Computed values

1. oxygen vacancy near the Al2O3/Al0.25Ga0.75N(0001) interface, 1.1 Å from the N-face Al0.25Ga0.75N (000-1) interface (interface 2) into the amorphous Al2O3: r2SCAN (remark: one site in one model; shallow levels aren't counted; a nearby site is lower; a lower state of another sort isn't counted; the defect moves or rebonds away from this site; a lower structure may be missing) equilibrium charge state with EF = E_VBM of Al0.25Ga0.75N 2 e, equilibrium charge state with EF at the conduction band edge of Al0.25Ga0.75N 0.00 e
2. an N dangling bond (backed by two Ga and one Al) near the interface of Si3N4 on the polar faces of Al0.25Ga0.75N, 1.1 Å into the Al0.25Ga0.75N from interface 2, the N face, (000-1), of Al0.25Ga0.75N against Si3N4: r2SCAN (remark: one site in one model; shallow levels aren't counted) equilibrium charge state with EF = E_VBM of Al0.25Ga0.75N 0.00 e, equilibrium charge state with EF at the conduction band edge of Al0.25Ga0.75N -1 e